Computed values

monoclinic cesium barium bromide (Cs5BaBr6) (C2/m, no. 12) by r2SCAN+rVV10 => plasma frequency 1.68 eV, Fermi-surface rms average of vF 3.67 ×10⁵ m/s, λ × ρ0 67.8 ×10⁻¹⁶ Ω m², lowest plasma frequency ωp 1.32 eV, highest plasma frequency ωp in any direction 2.05 eV, electrical resistivity times electron mean free path (ρ·λ) for transport along the best axis 47.6 ×10⁻¹⁶ Ω m²
orthorhombic copper nickel oxide (Cu2NiO3) (Pmmn, no. 59) by r2SCAN+U => effective hole mass parallel to a 0.82 m₀, hole effective mass along [001] 6.8 m₀, hole effective mass along [010] 15 m₀
Cr4InAlC2 (P-6m2) by DFT-r2SCAN => zz component of the In electric-field-gradient tensor in its principal axis system -22.2 ×10²¹ V/m², ηQ(In) 0.00, unsigned quadrupole coupling constant (QCC) of In 414 MHz, highest-frequency In NQR line 69.1 MHz, zz component of the Al electric-field-gradient tensor in its principal axis system -4.38 ×10²¹ V/m², ηQ(Al) 0.00
Mn3Cr3O8 (C2/m) by r2SCAN+U shifted to the HSE06 gap => n(589 nm) nearly ⊥ bc 2.13, n(589 nm) at 5° from c 2.26, index of refraction along b at a wavelength of 589 nm 2.27